Simulation summary

Crystal; Space group; Case; Functional; Remark; Result
Pu2Ni2In; P4/mbm; neutral Pu-on-In antisite, 30-atom cell; PBEsol; not the ground state; "average nearest-neighbor outward relaxation at the defect site 0.055 angstrom; maximum change in position of a host atom 0.055 angstrom"
Zr2Ta2MoC5; C2/m; neutral Zr vacancy, 30-atom cell; PBEsol; -; "average nearest-neighbor outward relaxation at the defect site 0.029 angstrom; maximum change in position of a host atom 0.139 angstrom"
TiMoSiC3; P3m1; neutral point defect C_Mo (site 1 of 2), 48-atom supercell; r²SCAN; -; "average nearest-neighbor outward relaxation at the defect site -0.363 angstrom; maximum change in position of a host atom 0.402 angstrom"
RuAuZn2; P4/mmm; neutral Zn vacancy, 32-atom cell; r²SCAN; -; "average nearest-neighbor outward relaxation at the defect site -0.033 angstrom; maximum change in position of a host atom 0.134 angstrom"
Ta5Ni4P4; P-1; neutral point defect V_Ni, 26-atom supercell; r²SCAN; -; "average nearest-neighbor outward relaxation at the defect site -0.076 angstrom; maximum change in position of a host atom 0.083 angstrom"
Hf2ZrSiC4; P3m1; neutral point defect Hf_Zr, 32-atom supercell; HSE06; -; "average nearest-neighbor outward relaxation at the defect site -0.012 angstrom; maximum change in position of a host atom 0.025 angstrom"
Sc5Pd4Au; P4/mmm; neutral point defect V_Sc (site 2 of 3), 40-atom supercell; r²SCAN; -; "average nearest-neighbor outward relaxation at the defect site 0.078 angstrom; maximum change in position of a host atom 0.236 angstrom"
HfZrAs2S2; C2; neutral point defect Zr_Hf, 30-atom supercell; r²SCAN; -; "average nearest-neighbor outward relaxation at the defect site 0.013 angstrom; maximum change in position of a host atom 0.026 angstrom"
InGaB2N4; I-42m; neutral point defect V_N, 32-atom supercell; r²SCAN; doubtful: the result may have an error that comes from the set-up or the analysis; average nearest-neighbor outward relaxation at the defect site 0.306 angstrom
Mg3Sn5O8; Pm; neutral point defect V_Sn (site 3 of 5), 32-atom supercell; r²SCAN+D3(BJ); -; "average nearest-neighbor outward relaxation at the defect site 0.504 angstrom; maximum change in position of a host atom 1.348 angstrom"
Co4PdSe8; I-4m2; neutral point defect Se_Co, 26-atom supercell; r²SCAN; -; "average nearest-neighbor outward relaxation at the defect site 0.196 angstrom; maximum change in position of a host atom 0.224 angstrom"
CaCoPdGe2; I-4m2; neutral point defect V_Co, 25-atom supercell; PBEsol; -; "average nearest-neighbor outward relaxation at the defect site -0.014 angstrom; maximum change in position of a host atom 0.052 angstrom"
HfNiP; Pnma; neutral Ni-on-P antisite, 24-atom cell; r²SCAN; -; "average nearest-neighbor outward relaxation at the defect site 0.005 angstrom; maximum change in position of a host atom 0.184 angstrom"
MoMnCo2; P4/mmm; neutral point defect V_Mo, 32-atom supercell; r²SCAN; doubtful; "average nearest-neighbor outward relaxation at the defect site -0.058 angstrom; maximum change in position of a host atom 0.129 angstrom"
Y5RhAu4; P4/mmm; neutral point defect Y_Au (8-fold site), 40-atom supercell; r²SCAN; -; "average nearest-neighbor outward relaxation at the defect site 0.150 angstrom; maximum change in position of a host atom 0.394 angstrom"
Fe2Pt4Ni3; C2/m; neutral Fe-on-Ni antisite (next to 4 Fe and 8 Pt), 36-atom cell; r²SCAN; -; "average nearest-neighbor outward relaxation at the defect site 0.011 angstrom; maximum change in position of a host atom 0.030 angstrom"